First-principles data

DFT-r2SCAN run on Cd₃AgPS₆ [Cc], neutral Ag_P center, 44-atom supercell finished: theoretical largest energy gap near the Fermi level = 1.546 eV, theoretical energy gap between occupied and unoccupied states = 0.262 eV
DFT-PBEsol run on Cu₂Rh₄Sc₂B [I4/mmm], Ga_B center, 1 out of 4 finished: ΔE_sub = 2.22 eV
sX-LDA run on Ga₄Mg₇ [P6̄m2], Si_Ga center (11-fold site), 1 out of 12 finished: DOS within ~0.4 eV of EF = 0.287 states/eV per atom
DFT-HSE06 run on WTa [Fd3̄m] finished: DOS within ~0.2 eV of EF = 0.627 states/eV per atom, average electron speed at the Fermi level = 7.539 10⁵ m/s